Calculated properties

HSE06 on r2SCAN geometries predicts that an H atom (neighbours Zn at 1.65 Å (which has 4 O), Zn at 2.11 Å (3 O), In at 2.25 Å (3 O); nearest O at 2.65 and 2.71 Å) at an O vacancy holding one H (charge 0; as H on metal; the missing O was bonded to 1 In and 3 Zn; nearest metals In at 1.6 Å, Zn at 2.2 Å, Zn at 2.3 Å, Zn at 3.0 Å and In at 3.2 Å) in amorphous InGaZnO4 (remark: a learned potential made the glass; it may ionize in a larger cell; this form is never the stable one in HSE06) has a l = 0 component of the spin population in the atom's PAW augmentation sphere of 0.041 electrons.